formula, symmetry, theory, formation energy from the elements [eV/atom]
NiPtS2, P1, r2SCAN+rVV10, -0.48